First-principles data

Formula  Symmetry  Case  Method  Remark  Result
clinoenstatite-type MgGeO3(110)  -  -  band alignment (HSE06, as a correction to r²SCAN+rVV10)  about 0.3 eV more on a face of like energy  HSE06 min(CBO, VBO) vs. InP 0.56 eV; E_CBM − E_CBM(InP) for the most stable facet in HSE06 0.56 eV
InNb4Te4Se4(01-12)  R3m, no. 160  -  band alignment (HSE06, as a correction to r²SCAN+rVV10)  -  HSE06 min(CBO, VBO) vs. InP -0.41 eV; VBO for holes coming from InP (HSE06, most stable face) -0.05 eV; E_CBM − E_CBM(InP) for the most stable facet in HSE06 -0.41 eV
CaBi6O4(PO4)4(001)  P-1, no. 2  against: InP  band alignment (HSE06, as a correction to r²SCAN)  about 0.7 eV more on a face of like energy  HSE06 min(CBO, VBO) vs. InP 1.01 eV